Calculated properties

- a-InGaZnO₄ (cooling rate 270 K/ps), metal with a share of the trapped electrons at interstitial H (charge -1; with two electrons trapped on metals): LAK ΔSCF on r2SCAN geometries (remark: not checked against measurements; a learned potential made the glass; some sites include a lasting rearrangement of the glass; most sites are probably less stable than at charge +1) 1-standard-deviation spread of the Ga 2p XPS chemical shift over the 8 sites at which that atom is gallium 0.28 eV